DFT results

| formula | system | method | Hirshfeld charge q(AsH<sub>2</sub>) per group [e] | Hirshfeld spin population of each AsH<sub>2</sub> fragment |
|---|---|---|---|---|
| gaseous As2H4⁻ | doublet, anion of: diarsane | ωB97X-D3(BJ) | -0.50 | 0.50 |